Ar at the Σ17 (530)[001] symmetric tilt grain boundary in bcc Mo, one solute atom per 0.87 nm² / DFT (PBEsol) (remark: only its sign in r2SCAN was checked against measurements) / Rice-Wang change in the work of separation per solute atom (negative if embrittling) (solute left where the cleavage finds it): -4.67 eV
Ag solute at the (11-22)[1-100] symmetrical tilt grain boundary in hcp Ru, one solute per 0.95 nm² of boundary area / r2SCAN meta-GGA (remark: only its sign was checked against measurements; the host has moments that may be an artifact) / Rice-Wang change in the work of separation per solute atom (negative if embrittling) (solute at its most stable site on either fracture surface): -1.91 eV / change in the work of separation per area (solute at its most stable site on either fracture surface): -0.32 J/m²
Sb in the Σ5 (001) twist grain boundary of FCC Cu, one solute per 0.64 nm² of boundary area / DFT (PBEsol) (remark: only its sign in r2SCAN was checked against measurements) / Rice-Wang change in the work of separation per solute atom (negative if embrittling) (solute at its most stable site on either fracture surface): -1.13 eV
Al at the Σ3 (111)[1-10] symmetric tilt grain boundary in bcc W, one solute atom per 0.70 nm² / DFT (PBEsol) (remark: only its sign in r2SCAN was checked against measurements) / Rice-Wang change in the work of separation per solute atom (negative if embrittling) (solute at its most stable site on either fracture surface): -1.01 eV